First-principles data

According to GGA-PBEsol, Zr4Nb4Sn3Ge in Amm2 (remark: doubtful: the cell and its end members may not have kept one structure) has an E_mix (ref. ZrNbSn and ZrNbGe, both I4/mmm) of 20.11 meV per atom.
At the r²SCAN level, Ge3Nb4SnZr4 in Amm2, #38 (remark: doubtful: the cell and its end members may not have kept one structure) shows an E_mix (ref. ZrNbSn and ZrNbGe, both I4/mmm) of 23.11 meV per atom.